According to DFT-r2SCAN, RbY(SeO3)2 (Pnma, orthorhombic) has a r2SCAN work of adhesion to Al(001) of 0.18 J/m², a specific interfacial energy in contact with aluminum (001) using the r2SCAN functional of 1.21 J/m² and a wetting ratio Wad/2γ with Al(001) (r²SCAN) of 0.08.